Calculated properties

Zn(C2O4)(OH)(H2O)2⁻ (aq), distorted trigonal bipyramidal, singlet, ligand bound by 2 carboxyl O; ligand, in any protonation state: oxalate by ωB97M-V/SMD//B3LYP-D4 with no outer waters -> minimum Wiberg bond order between Zn and a carboxyl O of the ligand 0.11, maximum Zn–O(carboxyl) Wiberg bond index (WBI) 0.14, Wiberg bond index (WBI) between Zn and the hydroxo ligand 0.25, WBI_min(Zn–OH2) 0.08, max. WBI(Zn–OH2) 0.10
SiClI2 adsorbed on Si-terminated ZrSi2(021) (axes c < a < b) by rev-vdW-DF2 -> net atoms-in-molecules (AIM) charge of the adsorbate -0.45 e, work function shift on adsorption at 1 adsorbate per 0.92 nm² -0.32 eV, harmonic ν_max of the adsorbate 510 1/cm
magnesium-doped HfO2 in the polar Pca2_1 phase, Mg on 3.12% of cation sites with compensating V_O on 1.56% of O sites, (001) film at +2% biaxial strain, one quasi-random Hf31MgO63 cell by r2SCAN+rVV10 -> volume per cation site 34.06 Å3, avg. polar displacement of anions vs. ideal fluorite lattice sites 0.252 Å, σ∥ (mean in-plane stress, tensile positive) 8.4 GPa
clean RuAl(110) slab, C atom (bonded to 3 H and N; one of 6 alike) of intact adsorbed ZrCp(NMe2)3, coverage 1.00 per nm² by r2SCAN ΔSCF on r2SCAN+rVV10 geometries (remark: its lab check passed, but had no case like this) -> C 1s binding energy (referenced to the Fermi level, calibrated to one measured line) 285.53 eV
4H-carborundum, Ti at an interstitial site (Ti_i), 4H polytype, charge 0, spin 1, about Cs symmetry, nucleus: Ti with 6 C at 2.13 to 2.36 Å and 6 Si at 2.20 to 2.46 Å, part of the defect and with the most spin by PBEsol on HSE06 geometries (remark: the ground state is unsure) -> site spin magnetisation (Voronoi-cell integration) 0.859 electrons
wurtzite AlN with B on 16.7% of the cation sites, with the dopants filling whole columns along c, stress-free, Al40B8N48 cell by r2SCAN+rVV10 (remark: this method missed its lab check) -> optical dielectric constant normal to the c-axis 4.32, ε∞ (E ∥ c) 4.49
amorphous hydrogenated silicon carbonitride (a-SiCN:H) containing 39 at.% hydrogen (Si36N22C28H54 model), one N2 molecule, at one cell's bottleneck, in a ring of 13 Si, 10 C and 3 N atoms, centred 1.78 Å from the nearest atom of the undisturbed glass, closest contact N to H 2.28 Å by transition-state theory on r2SCAN+rVV10 (remark: not checked against measurements; the glass is a bond-switching model; uncertain by an order of magnitude or more; a real film may be far more permeable) -> log10 of that cell's dilute-gas permeability in mol/(m s Pa) at 25 °C -23.9, log10 of that cell's dilute-gas permeability in mol/(m s Pa) at 200 °C -20.5, log10 of that cell's dilute-gas permeability in mol/(m s Pa) at 400 °C -18.7
amorphous phase of InGaZnO4 (270 K/ps quench), In atom (neighbours O at 2.00, 2.10, 2.12, 2.18 and 2.22 Å; nearest metal Ga at 3.06 Å; 2.76 Å from the defect) at interstitial H (charge +1; as a hydroxyl; nearest metals Zn at 2.5 Å, In at 2.8 Å, In at 2.8 Å, Ga at 3.0 Å and In at 3.1 Å) by LAK on r2SCAN geometries (remark: such values missed their lab check, which had only other elements; a learned potential made the glass) -> C_Q (e²qQ/h) of ¹¹⁵In -193 MHz, EFG asymmetry parameter η 0.83
gaseous ReO3⁻, singlet, anion of: rhenium trioxide by ωB97X-D3(BJ) -> distance from the rhenium centre to a ligand oxygen atom 1.723 Å, O-Re-O bond angle 120 °
amorphous SiO2 with 4.1 OH per nm², reaction O-H* + Hf(MeCp)2Me2 → O-Hf(MeCp)Me2* + MeCpH (Hf(MeCp)2Me2 = dimethylbis(methylcyclopentadienyl)hafnium), 1.45 nm² cell, gas at 10 Pa by transition-state theory on optB88-vdW//r2SCAN+rVV10 (remark: r2SCAN+rVV10 missed its lab check on sticking probabilities; one patch of a glass that a learned potential made; the saddle may be that of another motion; the slab has a lower form; with estimated vibrations) -> log10 of the net rate per site in s⁻¹ at 150 °C, ignoring competing reactions -3.3, log10 of the net rate per site in s⁻¹ at 250 °C, ignoring competing reactions -2.3, log10 of the net rate per site in s⁻¹ at 350 °C, ignoring competing reactions -2.3, log10 of the net rate per site in s⁻¹ at 450 °C, ignoring competing reactions -2.3
alpha-arsenic(III) telluride (C2/m, No. 12), Sn dopant on an As site (SnAs), on the 4i site with 6 Te neighbours at a mean 2.87 Å by HSE06 (remark: this method missed its lab check) -> most positive stable charge state 1 e, lowest stable defect charge state -1 e
anatase TiO2:Ga,Cl (1 Ga replacing Ti, 1 Cl replacing O, 8-formula-unit cell), lowest arrangement found, stress-free, space group P1, the ideal anatase cell's axes a ≤ b by r2SCAN+rVV10 (remark: not checked against measurements; includes local shifts around the defects) -> average polar displacement of Ti along a 0.016 Å, average polar displacement of Ti along b 0.163 Å, site-averaged Ti polar displacement δc 0.023 Å, formal-charge ionic polarization 16.8 μC/cm2
interstitial O at the coincidence interface of B20 CoSi(001) with Ti-terminated TiN(111), one solute atom per 1.15 nm², matched at 6:15 surface cells, rotated by 0°, TiN strained by 1.5% and -2.4% by PBEsol (remark: the same calculation in r2SCAN missed its lab check; an idealized interface, with no sites tried inside the TiN; the interface was relaxed in a higher electronic state; the conductor would break within itself first) -> free-surface minus interface segregation energy per solute atom (Rice-Wang, negative = embrittling), with the solute on the CoSi fracture surface -0.04 eV
Y in place of Al at the 180° domain wall on (21-30) in wurtzite AlN, an IDB* with a kink every 2½ cells, whose step moves those kinks, at +2% biaxial strain across the polar axis, charge 0, one defect per 82 Å² of wall by r2SCAN on r2SCAN+rVV10 geometries (remark: not checked against measurements) -> energy barrier for the domain wall to step through the defect in the easier direction 0.645 eV, energy barrier for the DW to step through the point defect, hard direction of motion 0.668 eV, overall energy barrier for the domain wall to pass the defect, easier direction 0.995 eV, overall activation energy for the domain wall to cross the defect, harder direction 1.055 eV, energy barrier for moving the defect-free domain wall over the same wall area 0.843 eV
P21/c ZrO2 co-doped with 6.25% Y and 3.12% Ce on the cation sublattice, charge-compensated by vacancies on 1.56% of O sites, stress-free, one quasi-random Zr29Y2CeO63 cell by r2SCAN+rVV10 -> β 98.7 °, volume per cation site 35.51 Å3
In2O3 (amorphous), In atom (neighbours O at 2.12, 2.17, 2.19 and 2.22 Å; H at 1.83 Å; nearest metal In at 3.13 Å; 1.83 Å from the defect) at an O vacancy holding one H (charge +1; as H on metal; the missing O was bonded to 3 In; nearest metals In at 2.1 Å, In at 2.3 Å, In at 3.1 Å, In at 3.7 Å and In at 3.9 Å) by LAK on r2SCAN geometries (remark: such values missed their lab check, which had only other elements; a learned potential made the glass; includes a lasting rearrangement of the glass) -> C_Q (e²qQ/h) of ¹¹⁵In 150 MHz, EFG asymmetry parameter η 0.57
dissociation of adsorbed AlH(CH3)F into Al(CH3)F* and H* on Al-terminated Al3Ta(110) by RPBE//rev-vdW-DF2 (remark: the top lies below the separated reactants or products) -> activation energy from the adsorbed reactant 0.61 eV, transition-state level on the energy profile, with the gas-phase reactant as zero -0.85 eV
non-crystalline In–Ga–Zn oxide with [In]:[Ga]:[Zn] = 2:1:1, O atom (bonded to 2 In and 2 Zn; to 2 In and 1 Zn without the defect; 2.93 Å from the defect) at interstitial H (charge -1; as H on metal; nearest metals Ga at 1.6 Å, Zn at 2.4 Å, In at 2.7 Å, In at 3.3 Å and In at 3.3 Å) by r²SCAN (remark: not checked against measurements; a learned potential made the glass; usually not the lowest form at this charge; without the cell's charged background, about 0.2 eV higher per unit of positive charge; with the core hole its sign may differ) -> O 1s XPS binding energy shift (initial-state approximation) referenced to the mean of all O sites in the defect-free film -0.07 eV, initial-state O 1s core-level shift (CLS) from the same atom's binding energy in the pristine structure 0.09 eV
Al(CH3)Cl2* dissociation into AlCl2* and CH3* on the Al/Sc-terminated Al3Sc(111) surface by r2SCAN+rVV10//rev-vdW-DF2 (remark: the same calculation in rev-vdW-DF2 missed its lab check) -> activation energy from the adsorbed reactant 0.73 eV, transition-state level on the energy profile, with the gas-phase reactant as zero -1.02 eV
amorphous indium gallium oxide with an atomic In:Ga ratio of 1:2, O atom (bonded to 2 In and 2 Ga; 2.55 Å from the defect) at an O vacancy holding one H (charge -1; as H on metal; the missing O was bonded to 2 In and 1 Ga; nearest metals Ga at 1.5 Å, In at 2.0 Å, In at 2.4 Å, Ga at 3.0 Å and Ga at 3.4 Å) by r²SCAN (remark: not checked against measurements; a learned potential made the glass; metals trap two of the electrons, and in HSE06 such forms are almost never as stable as charge +1; without the cell's charged background, about 0.2 eV higher per unit of positive charge; with the core hole its sign may differ) -> O 1s XPS binding energy shift (initial-state approximation) referenced to the mean of all O sites in the defect-free film 0.01 eV, initial-state O 1s core-level shift (CLS) from the same atom's binding energy in the pristine structure -0.24 eV
non-crystalline In–Ga–Zn oxide with [In]:[Ga]:[Zn] = 5:1:6, O atom (bonded to 3 In and 1 Zn; 3.07 Å from the defect) at interstitial H (charge -1; as H on metal; nearest metals Zn at 1.7 Å, In at 2.0 Å, In at 2.8 Å, In at 3.0 Å and Zn at 3.1 Å) by r²SCAN (remark: not checked against measurements; a learned potential made the glass; usually not the lowest form at this charge; without the cell's charged background, about 0.2 eV higher per unit of positive charge; with the core hole its sign may differ) -> O 1s XPS binding energy shift (initial-state approximation) referenced to the mean of all O sites in the defect-free film -0.14 eV, initial-state O 1s core-level shift (CLS) from the same atom's binding energy in the pristine structure 0.14 eV
non-crystalline In–Ga–Zn oxide with [In]:[Ga]:[Zn] = 2:3:1, In atom (bonded to 5 O; 3.92 Å from the defect) at an O vacancy holding two H (charge 0; as two H on metals; the missing O was bonded to 2 In, 1 Ga and 1 Zn; nearest metals In at 1.8 Å, Ga at 2.1 Å, Zn at 2.4 Å, In at 2.4 Å and In at 3.4 Å) by HSE06 on r2SCAN geometries (remark: such values missed their lab check, which had only other elements; a learned potential made the glass; the sign means little, as η is near 1) -> C_Q (e²qQ/h) of ¹¹⁵In 138 MHz
gaseous InH3(OMe2)⁺, doublet, rearranged, cation of: (dimethyl ether)trihydridoindium by ωB97X-D3(BJ) (remark: DFT may falsely share the charge between the ion's pieces) -> zero-point vibrational energy 2.797 eV
rock-salt Al0.75Sc0.25N doped with 25 at.% Ga (cation basis), stress-free, one quasi-random Al24Sc12Ga12N48 cell by HSE06 on r2SCAN+rVV10 geometries (remark: the same calculation in r2SCAN+rVV10 missed its lab check) -> energy difference from the wurtzite phase, E − E_wurtzite 301.9 meV per formula unit
gas-phase dissociative electron attachment e⁻ + Sc(vinyl)Cl2 → ScCl2⁻ + C2H3 by PBE0-D3(BJ)//ωB97X-D3(BJ) (remark: not checked against measurements) -> thermodynamic threshold energy at 0 K 2.02 eV
gas-phase dissociative ionization e⁻ + BMe2(NH3) → BMe(NH3)⁺ + CH3 + 2 e⁻ by B2GP-PLYP-D3(BJ)//ωB97X-D3(BJ) (remark: not checked against measurements) -> thermodynamic threshold energy at 0 K 9.36 eV
ZrO2 in the polar orthorhombic Pca2_1 structure with La replacing 12.5% and Si replacing 6.25% of the cations, charge-balanced by vacancies on 3.12% of the O sites, stress-free, one quasi-random Zr26La4Si2O62 cell, single domain, axis 1 the long one and 3 along the polarization as counted from fluorite by PBEsol (remark: not checked against measurements; the polar phase is strongly distorted) -> e31 piezoelectric coefficient -2.57 C m⁻², e32 piezoelectric coefficient -1.18 C m⁻², e15 piezoelectric coefficient -0.01 C m⁻², e24 piezoelectric coefficient 0.74 C m⁻²
sinoite (disilicon dinitride oxide), Li at an interstitial site (Li_i), with the pure elements as reservoirs by HSE06 (remark: a lower state may be missing; not checked against measurements) -> formation energy (EF = Eg/2) -0.61 eV, energetically most favorable charge state, Fermi level halfway between VBM and CBM 1 e, defect formation energy at the valence band maximum (q = +1) -3.91 eV
2H-tungsten(IV) selenide (P6_3/mmc, No. 194), F at an interstitial site (F_i), with the pure elements as reservoirs by r2SCAN+rVV10 with HSE06 band edges (remark: a lower state may be missing; not checked against measurements) -> formation energy (EF = Eg/2) -1.43 eV, energetically most favorable charge state, Fermi level halfway between VBM and CBM -1 e
aqueous conversion of [Ce(C6H5O2)(H2O)7]²⁺ (capped square antiprismatic, doublet, ligand bound by 1 phenolic O and 1 phenolic OH, protonated at coordinated phenolic O) to [Ce(C6H5O2)(H2O)8]²⁺ (tricapped trigonal prismatic, doublet, ligand bound by 1 phenolic O, protonated at phenolic O), balanced by liquid water; ligand, in any protonation state: catecholate by r2SCAN-D4/SMD//B3LYP-D4 with no outer waters (remark: not checked against measurements; Ce's f orbital was held fixed, which can move it by several kJ/mol) -> ΔG° at 25 °C 10.0 kJ mol⁻¹
non-crystalline In–Ga–Zn oxide with [In]:[Ga]:[Zn] = 1:2:1, In atom (bonded to 6 O; 3.46 Å from the defect) at an O vacancy (charge 0; the missing O was bonded to 1 Ga and 3 Zn; nearest metals Zn at 1.5 Å, Zn at 1.6 Å, Zn at 1.6 Å, Ga at 2.7 Å and In at 3.5 Å) by r²SCAN (remark: such values missed their lab check, which had only other elements; a learned potential made the glass; the sign means little, as η is near 1) -> C_Q (e²qQ/h) of ¹¹⁵In -98 MHz, EFG asymmetry parameter η 0.97
exchange reaction YCl3(g) + AlH3(g) → YHCl2(g) + AlH2Cl(g) by CCSD(T)//ωB97X-D3(BJ) (remark: not checked against measurements) -> ΔH of reaction at 298 K 70.0 kJ mol⁻¹